Ti$_3$Co$_2$Ag (space group P4/mmm)
functional: r²SCAN
mean interband ε″ (800–2500 nm): 36

Ca$_2$RhIrSn$_4$ (space group Amm2)
functional: r²SCAN
mean interband ε″ (800–2500 nm): 25

Hf$_3$PtCu$_2$Zn$_3$ (space group P$\bar{6}$2m)
functional: r²SCAN
mean interband ε″ (800–2500 nm): 32

La$_3$NiGa$_{10}$ (space group Pmmm)
functional: r²SCAN
mean interband ε″ (800–2500 nm): 33

Sr$_2$IrIn$_6$ (space group P$\bar{3}$m1)
functional: r²SCAN
mean interband ε″ (800–2500 nm): 54

IrAl$_6$Ge$_2$ (space group P$\bar{6}$2m)
functional: r²SCAN
mean interband ε″ (800–2500 nm): 27

Sc$_3$Zn$_4$Sn$_2$ (space group C2/m)
functional: r²SCAN
mean interband ε″ (800–2500 nm): 28

Y$_2$ScRhGa$_3$Si$_2$ (space group Amm2)
functional: r²SCAN
mean interband ε″ (800–2500 nm): 18

LiRuO$_2$ (space group Pnnm)
functional: r²SCAN
mean interband ε″ (800–2500 nm): 12

PtRhTe$_2$ (space group Amm2)
functional: r²SCAN
mean interband ε″ (800–2500 nm): 31

Fe2Co2Ni2GaAl (space group P-4m2)
functional: r²SCAN
mean interband ε″ (800–2500 nm): 5.6

Zr$_2$IrCu (space group Pmc2$_1$)
functional: r²SCAN
mean interband ε″ (800–2500 nm): 41

Sc3IrGe3 (space group Cmcm)
functional: r²SCAN
mean interband ε″ (800–2500 nm): 27

Sc2Rh5SnSi2 (space group P4/mbm)
functional: r²SCAN
mean interband ε″ (800–2500 nm): 23

RhPt$_3$Ga (space group Cmcm)
functional: r²SCAN
mean interband ε″ (800–2500 nm): 62

CuAu6Al (space group I4/mmm)
functional: r²SCAN
mean interband ε″ (800–2500 nm): 40

LaYRh$_4$Ge$_4$ (space group P4/mmm)
functional: r²SCAN
mean interband ε″ (800–2500 nm): 29

W$_2$Mo$_5$ (space group C2/m)
functional: r²SCAN
mean interband ε″ (800–2500 nm): 20

La$_3$CoBi (space group I4/mcm)
functional: r2SCAN+rVV10
mean interband ε″ (800–2500 nm): 31

Hf$_2$ZrN (space group Pnna)
functional: r²SCAN
mean interband ε″ (800–2500 nm): 33

Zr2Au2In (space group P4/mbm)
functional: r²SCAN
mean interband ε″ (800–2500 nm): 35

YSi (space group Cmcm)
functional: r²SCAN
mean interband ε″ (800–2500 nm): 22

ScCuAu (space group I4mm)
functional: r²SCAN
mean interband ε″ (800–2500 nm): 12

ScPt2Ge (space group Cmcm)
functional: r²SCAN
mean interband ε″ (800–2500 nm): 15